Computed values

ordered BaGe₁.₅Si₀.₅O₅ (P2₁) was studied in a search for surface states (r²SCAN) (remark: may differ on a face or cut of like energy), where its computed energy range of the band gap covered by surface states equals 0.01 eV, its computed extension of filled surface states into the gap from the valence band edge equals 0.00 eV and its computed extent of unoccupied surface states into the band gap equals 0.01 eV.

Mo₆TlB₆ (P-4m2) was studied in DFT-r2SCAN, where its elastic shear modulus equals 120 GPa and its elastic modulus (E) equals 299 GPa.

Within DFT-r2SCAN, GeO₂ (C2/m) is found to have an E_f of -1.74 eV per atom. As measured, GeO2 (phase not stated) has a formation enthalpy of -1.859 eV/atom (298 K).

MnScAlO4 (Pnma) was studied in r²SCAN+U, where its magnetic moment per atom equals 0.00 μB per atom.

Within DFT-r2SCAN, the Mg₇VO₈(311) surface (Fm-3m) (remark: may be polar) is found to have a surface energy of 2.15 J/m^2.

VRe5N3 (P63mc) was studied in DFT-r2SCAN, where its elastic shear modulus equals 232 GPa and its elastic modulus (E) equals 585 GPa.

Within DFT-r2SCAN, the (001) surface of KHf4Nb2N9 (C2/m) is found to have a VBM depth below vacuum of 3.40 eV.

Within DFT-r2SCAN, NaLiMgZn₂Sn₂S₈ (P-4) is found to have a V/N of 23.2 Å3/atom.

Within r²SCAN+rVV10, the ordered ZnIn₀.₇₅Ga₀.₂₅AsTe(02-3) surface (P1) is found to have a surface energy of 0.58 J/m^2.

Li4Zn2GaAsS8 (C2) was studied in r²SCAN+rVV10, where its magnetic moment per atom equals 0.00 μB per atom.

Within DFT-r2SCAN, Pt₅Au (Pmmn) is found to have an E_f of 0.02 eV per atom.

The (100) surface of Ba2InAs2F (P42/mcm) was studied in r²SCAN+rVV10, where its VBM depth below vacuum equals 3.94 eV.